Compound; Space group; System; Theory; Remark; Result
a-InGaZnO4 model prepared by cooling at 3 K/ps; -; "Ga atom (bonded to 5 O; 3.06 Å from the defect) at an O vacancy holding one H (charge -1; as H on metal; the missing O was bonded to 1 In, 1 Ga and 2 Zn; nearest metals Zn at 1.6 Å, Zn at 1.9 Å, Ga at 2.2 Å, In at 2.6 Å and Ga at 3.0 Å)"; HSE06 on r²SCAN geometries; "such values missed their lab check; a learned potential made the glass; metals trap two of the electrons, and in HSE06 such forms are almost never as stable as charge +1; the sign means little, as η is near 1"; NQCC C_Q for Ga-71 -8.4 MHz
B19 IrMo; Pmma; (110) top surface, current in that plane and perpendicular to [001], single crystal with fully diffuse surfaces; r²SCAN + a Boltzmann size-effect model; "not checked against measurements; its bulk resistivity comes from a calculation that missed its lab check; the phonons aren't converged"; "resistivity of a 5 nm wide square wire at 295 K 24.5 μΩ-cm; resistivity of a 10 nm wide square wire at 295 K 17.8 μΩ-cm; resistivity of a 20 nm wide square wire at 295 K 14.4 μΩ-cm"